{"formula": "hexacoordinate site on the (01-12) face of GaF3", "case": "top Ga atom (originally bonded to 6 F) carrying 1 C2H5 (the surface has 1 F fewer), lateral cell area of 2.01 nm²", "xc": "r²SCAN+rVV10", "remark": "a state may be metastable", "q_Bader(Ga) [e]": 1.88, "total Bader charge of the ligands [e]": -0.25, "distance the Ga atom is displaced outwards [Å]": 0.12, "shortest bond distance from the Ga atom to the surface [Å]": 1.99, "number of surface bonds retained by the Ga atom": 5}